Simulation summary

compound	symmetry	method	result
ZrTh3Sr4N8	R-3m, #166	r2SCAN	electron effective mass for density of states calculations 0.76 mₑ; effective density of states in the conduction band at 300 K 1.7e+19 per cm³; energy distance from the lowest conduction band to the next 0.00 eV; effective hole mass 0.70 mₑ; hole density-of-states effective mass 1.3 mₑ; effective density of states in the valence band at 300 K 3.6e+19 per cm³
Zr2Y2O7	C2/m, #12	r2SCAN	electron effective mass for density of states calculations 0.52 mₑ; effective density of states in the conduction band at 300 K 9.3e+18 per cm³; energy distance from the lowest conduction band to the next 0.51 eV; effective hole mass 2.6 mₑ; hole density-of-states effective mass 5.2 mₑ; effective density of states in the valence band at 300 K 3e+20 per cm³
AlSr2SiP	P21/m, #11	r²SCAN+rVV10	electron effective mass for density of states calculations 1.7 mₑ; effective density of states in the conduction band at 300 K 5.4e+19 per cm³; energy distance from the lowest conduction band to the next 0.00 eV; effective hole mass 0.32 mₑ; hole density-of-states effective mass 0.57 mₑ; effective density of states in the valence band at 300 K 1.1e+19 per cm³
CdInO5As	C2/c, #15	r2SCAN	electron effective mass for density of states calculations 0.29 mₑ; effective density of states in the conduction band at 300 K 4e+18 per cm³; energy distance from the lowest conduction band to the next 2.95 eV; effective hole mass 9.0 mₑ; hole density-of-states effective mass 18 mₑ; effective density of states in the valence band at 300 K 1.9e+21 per cm³
2H-MoSeS	P63mc, #186	r²SCAN+rVV10	electron effective mass for density of states calculations 2.1 mₑ; effective density of states in the conduction band at 300 K 7.5e+19 per cm³; energy distance from the lowest conduction band to the next 0.49 eV; effective hole mass 0.83 mₑ; hole density-of-states effective mass 0.84 mₑ; effective density of states in the valence band at 300 K 1.9e+19 per cm³
CsAc2(IO6)(O2)	P2/m	r2SCAN	electron effective mass for density of states calculations 0.93 mₑ; effective density of states in the conduction band at 300 K 2.3e+19 per cm³; energy distance from the lowest conduction band to the next 2.30 eV; effective hole mass 2.4 mₑ; hole density-of-states effective mass 4.1 mₑ; effective density of states in the valence band at 300 K 2.1e+20 per cm³
Li2SeO4·H2O	P21, #4	r2SCAN	electron effective mass for density of states calculations 0.71 mₑ; effective density of states in the conduction band at 300 K 1.5e+19 per cm³; energy distance from the lowest conduction band to the next 0.97 eV; effective hole mass 23 mₑ; hole density-of-states effective mass 22 mₑ; effective density of states in the valence band at 300 K 2.7e+21 per cm³
MnCr2HfS6	R3	r2SCAN	electron effective mass for density of states calculations 2.5 mₑ; effective density of states in the conduction band at 300 K 9.8e+19 per cm³; ΔE to next CB (same spin) 0.33 eV; ΔE from CBM to opposite-spin CBM 0.57 eV; effective hole mass 1.6 mₑ; hole density-of-states effective mass 4.1 mₑ
K2GeP2	Ibam, #72	r²SCAN+rVV10	electron effective mass for density of states calculations 1.9 mₑ; effective density of states in the conduction band at 300 K 6.4e+19 per cm³; energy distance from the lowest conduction band to the next 0.14 eV; effective hole mass 1.3 mₑ; hole density-of-states effective mass 1.9 mₑ; effective density of states in the valence band at 300 K 6.8e+19 per cm³
VCu2LiSe4	P-42m, #111	r2SCAN	electron effective mass for density of states calculations 5.0 mₑ; effective density of states in the conduction band at 300 K 2.8e+20 per cm³; energy distance from the lowest conduction band to the next 0.12 eV; effective hole mass 0.73 mₑ; hole density-of-states effective mass 1.9 mₑ; effective density of states in the valence band at 300 K 6.6e+19 per cm³
RhCaBa2O6	Fm-3m, #225	r2SCAN	electron effective mass for density of states calculations 1.1 mₑ; effective density of states in the conduction band at 300 K 3.1e+19 per cm³; ΔE to next CB (same spin) 0.45 eV; effective hole mass 2.4 mₑ; hole density-of-states effective mass 4.0 mₑ; effective density of states in the valence band at 300 K 2e+20 per cm³
PaCe3Cs3Se8	R-3m, #166	r²SCAN+rVV10	electron effective mass for density of states calculations 7.6 mₑ; effective density of states in the conduction band at 300 K 5.3e+20 per cm³; ΔE to next CB (same spin) 0.00 eV; ΔE from CBM to opposite-spin CBM 0.03 eV; hole density-of-states effective mass 12 mₑ; effective density of states in the valence band at 300 K 1e+21 per cm³
In2ZnSe4	P-42m, #111	r²SCAN+rVV10	electron effective mass for density of states calculations 0.15 mₑ; effective density of states in the conduction band at 300 K 1.5e+18 per cm³; energy distance from the lowest conduction band to the next 1.01 eV; effective hole mass 0.76 mₑ; hole density-of-states effective mass 1.7 mₑ; effective density of states in the valence band at 300 K 5.6e+19 per cm³
Mo2Ba4Na2O11	Amm2, #38	r2SCAN	electron effective mass for density of states calculations 2.7 mₑ; effective density of states in the conduction band at 300 K 1.1e+20 per cm³; energy distance from the lowest conduction band to the next 0.01 eV; effective hole mass 5.2 mₑ; hole density-of-states effective mass 6.4 mₑ; effective density of states in the valence band at 300 K 4.1e+20 per cm³
C7H7NS4W	P-1, #2	r²SCAN+rVV10	electron effective mass for density of states calculations 5.0 mₑ; effective density of states in the conduction band at 300 K 2.8e+20 per cm³; energy distance from the lowest conduction band to the next 0.75 eV; effective hole mass 7.5 mₑ; hole density-of-states effective mass 6.0 mₑ; effective density of states in the valence band at 300 K 3.7e+20 per cm³
6H-Ru2GdBa3O9	-	r2SCAN	electron effective mass for density of states calculations 2.4 mₑ; effective density of states in the conduction band at 300 K 9.6e+19 per cm³; ΔE to next CB (same spin) 0.08 eV; effective hole mass 10 mₑ; hole density-of-states effective mass 8.1 mₑ; effective density of states in the valence band at 300 K 5.8e+20 per cm³